First-principles data

Q: What does HSE06 hybrid DFT give for CsZnTlF4 (space group I4mm)?
A: The elastic constant C13 is 15.62 GPa, the elastic constant C33 is 33.39 GPa, the elastic constant C44 is 3.68 GPa and the Poisson's ratio (Hill average) is 0.342.

Q: What does vdW-DF2 give for tetragonal CdGeSe2 (space group P4/mmm)?
A: The elastic constant C13 is 23.53 GPa, the elastic constant C33 is 97.24 GPa, the elastic constant C44 is 21.54 GPa, the Poisson's ratio (Hill average) is 0.266, the longitudinal speed of sound in a polycrystal is 3.970 km/s and the transverse speed of sound in a polycrystal is 2.241 km/s.

Q: What does DFT (PBEsol) give for rhombohedral La2AsTe (space group R3m)?
A: The elastic constant C13 is 49.45 GPa, the elastic constant C33 is 115.6 GPa, the elastic constant C44 is 47.28 GPa, the Drude plasma energy (mean over directions) is 2.661 eV, the Drude plasma energy (in the basal plane) is 3.089 eV and the Drude plasma energy (along c) is 1.469 eV.

Task: estimate the DFT (PBEsol) result for tetragonal SrAc2S2H4 (space group I4/mmm).
Answer: elastic constant C13 36.21 GPa, elastic constant C33 76.04 GPa, elastic constant C44 38.94 GPa, Poisson's ratio (Hill average) 0.233, longitudinal speed of sound in a polycrystal 4.342 km/s and transverse speed of sound in a polycrystal 2.562 km/s

Q: What does DFT (PBEsol) give for tetragonal YInV2O8 (space group I-4)?
A: The elastic constant C13 is 111.3 GPa, the elastic constant C33 is 203.1 GPa, the elastic constant C44 is 41.26 GPa, the Poisson's ratio (Hill average) is 0.358, the longitudinal speed of sound in a polycrystal is 6.456 km/s and the transverse speed of sound in a polycrystal is 3.032 km/s.

Q: What does DFT (PBEsol) give for trigonal RbKZn2Sb2 (space group P-3m1)?
A: The elastic constant C13 is 8.70 GPa, the elastic constant C33 is 32.58 GPa, the elastic constant C44 is 12.65 GPa, the Poisson's ratio (Hill average) is 0.220, the longitudinal speed of sound in a polycrystal is 3.543 km/s and the transverse speed of sound in a polycrystal is 2.123 km/s.

Q: What does DFT (PBEsol) give for BaPdH2 (space group R-3m)?
A: The elastic constant C13 is 22.97 GPa, the elastic constant C33 is 28.66 GPa, the elastic constant C44 is 3.16 GPa, the Poisson's ratio (Hill average) is 0.388, the longitudinal speed of sound in a polycrystal is 2.756 km/s and the transverse speed of sound in a polycrystal is 1.179 km/s.

Q: What does HSE06 hybrid DFT give for tetragonal CdNbPd2 (space group P4/mmm)?
A: The elastic constant C13 is 120.6 GPa, the elastic constant C33 is 215.0 GPa, the elastic constant C44 is 82.67 GPa, the Poisson's ratio (Hill average) is 0.321, the longitudinal speed of sound in a polycrystal is 4.754 km/s and the transverse speed of sound in a polycrystal is 2.439 km/s.

Task: estimate the r2SCAN meta-GGA result for Y2SbSe (space group R-3m).
Answer: elastic constant C13 52.26 GPa, elastic constant C33 110.5 GPa, elastic constant C44 60.78 GPa, Poisson's ratio (Hill average) 0.245, longitudinal speed of sound in a polycrystal 4.708 km/s and transverse speed of sound in a polycrystal 2.736 km/s

Q: What does DFT (PBEsol) give for RbHgF (space group P4/nmm)?
A: The elastic constant C13 is 12.13 GPa, the elastic constant C33 is 19.56 GPa, the elastic constant C44 is 5.53 GPa, the Poisson's ratio (Hill average) is 0.307, the longitudinal speed of sound in a polycrystal is 2.146 km/s and the transverse speed of sound in a polycrystal is 1.133 km/s.

Q: What does r2SCAN meta-GGA give for tetragonal barium pernitride (space group I4/mmm)?
A: The elastic constant C13 is 15.02 GPa, the elastic constant C33 is 242.8 GPa, the elastic constant C44 is 14.23 GPa and the Poisson's ratio (Hill average) is 0.312.

Q: What does DFT (PBEsol) give for TaPt2Ni (space group I-4m2)?
A: The elastic constant C13 is 210.2 GPa, the elastic constant C33 is 404.2 GPa, the elastic constant C44 is 135.6 GPa, the Drude plasma energy (mean over directions) is 4.314 eV, the Drude plasma energy (in the basal plane) is 4.204 eV and the Drude plasma energy (along c) is 4.527 eV.

Task: estimate the DFT (PBEsol) result for tetragonal Cd2Zn3S4Se (space group I-4m2).
Answer: elastic constant C13 58.97 GPa, elastic constant C33 92.31 GPa, elastic constant C44 30.36 GPa, Poisson's ratio (Hill average) 0.343, longitudinal speed of sound in a polycrystal 4.596 km/s and transverse speed of sound in a polycrystal 2.248 km/s

Q: What does DFT-LDA give for tetragonal AgInSnS4 (space group I-4)?
A: The elastic constant C13 is 30.25 GPa, the elastic constant C33 is 54.79 GPa, the elastic constant C44 is 26.41 GPa, the Poisson's ratio (Hill average) is 0.281, the longitudinal speed of sound in a polycrystal is 3.604 km/s and the transverse speed of sound in a polycrystal is 1.990 km/s.

Task: estimate the DFT (PBEsol) result for tetragonal AgZn2GaTe4 (space group I-42m).
Answer: elastic constant C13 40.73 GPa, elastic constant C33 66.50 GPa, elastic constant C44 28.44 GPa, Poisson's ratio (Hill average) 0.314, longitudinal speed of sound in a polycrystal 3.635 km/s and transverse speed of sound in a polycrystal 1.893 km/s

Q: What does PBEsol+D4 give for tetragonal Na2CdSiSe4 (space group I-42m)?
A: The elastic constant C13 is 17.35 GPa, the elastic constant C33 is 90.86 GPa, the elastic constant C44 is 11.67 GPa, the Poisson's ratio (Hill average) is 0.309, the longitudinal speed of sound in a polycrystal is 3.354 km/s and the transverse speed of sound in a polycrystal is 1.762 km/s.

Q: What does DFT-LDA give for tetragonal Ca2OTe (space group P4/nmm)?
A: The elastic constant C13 is 21.24 GPa, the elastic constant C33 is 115.8 GPa, the elastic constant C44 is 20.98 GPa and the Poisson's ratio (Hill average) is 0.343.

Task: estimate the HSE06 hybrid DFT result for rhombohedral Y2ZnTiO6 (space group R-3).
Answer: elastic constant C13 53.45 GPa, elastic constant C33 171.8 GPa, elastic constant C44 52.73 GPa, Poisson's ratio (Hill average) 0.300, longitudinal speed of sound in a polycrystal 6.168 km/s and transverse speed of sound in a polycrystal 3.298 km/s

Q: What does r2SCAN meta-GGA give for tetragonal EuVNiAs2 (space group I-4m2)?
A: The elastic constant C13 is 52.33 GPa, the elastic constant C33 is 76.78 GPa, the elastic constant C44 is 27.09 GPa, the largest spin moment on one atom is 6.862 μB, the Poisson's ratio (Hill average) is 0.296 and the longitudinal speed of sound in a polycrystal is 4.001 km/s.

Task: estimate the r2SCAN meta-GGA result for tetragonal Ag2GaBS4 (space group I-4).
Answer: elastic constant C13 69.48 GPa, elastic constant C33 94.41 GPa, elastic constant C44 17.80 GPa, Poisson's ratio (Hill average) 0.383, longitudinal speed of sound in a polycrystal 4.806 km/s and transverse speed of sound in a polycrystal 2.091 km/s

Task: estimate the vdW-DF result for HfSn2S6 (space group R-3).
Answer: elastic constant C13 7.99 GPa, elastic constant C33 20.63 GPa, elastic constant C44 5.88 GPa and Poisson's ratio (Hill average) 0.252

Q: What does DFT (PBEsol) give for rhombohedral LiAl2NbO6 (space group R3)?
A: The elastic constant C13 is 77.91 GPa, the elastic constant C33 is 272.0 GPa, the elastic constant C44 is 72.91 GPa, the Poisson's ratio (Hill average) is 0.283, the longitudinal speed of sound in a polycrystal is 7.959 km/s and the transverse speed of sound in a polycrystal is 4.381 km/s.

Task: estimate the DFT (PBEsol) result for Gd2Cu2GeSn (space group P-6m2).
Answer: elastic constant C13 56.16 GPa, elastic constant C33 89.37 GPa, elastic constant C44 58.59 GPa, largest spin moment on one atom 6.975 μB, Poisson's ratio (Hill average) 0.248 and longitudinal speed of sound in a polycrystal 4.209 km/s

Q: What does r2SCAN+D3(BJ) give for hexagonal MoVS2Se2 (space group P-6m2)?
A: The elastic constant C13 is 12.75 GPa, the elastic constant C33 is 48.66 GPa, the elastic constant C44 is 14.60 GPa, the largest spin moment on one atom is 0.992 μB and the Poisson's ratio (Hill average) is 0.219.